Computed values

Compound & Space group & System & Theory & Result & observed \\
\hline
ordered In$_{0.5}$Al$_{0.5}$N & P3m1 & +3% strain along [0001], no Poisson relaxation & HSE06@PBE & calculated band-gap energy 1.6 eV & In0.5Al0.5N (alloy, wurtzite, P63mc): optical gap 2.56 eV (film, sputtered on sapphire, degenerate n-type 10^20-10^21 cm-3, Burstein-Moss shifted) \\
RbBiF$_4$ & R$\bar{3}$m & - & DFT-PBEsol & frequency of the lowest Γ-point optical mode (negative values denote imaginary frequencies) 47.93 cm-1 & - \\
InBi & F-43m & - & DFT-PBEsol & bulk modulus B$_0$ 36 GPa & - \\
Hf$_3$ZrCN$_3$ & Pm & +2.4% strain along [100], no Poisson relaxation & DFT-PBEsol & mean nearest-neighbour distance 2.275 angstrom; minimum first-shell distance around C 2.266 angstrom; first-shell C bond distance (max.) 2.289 angstrom & - \\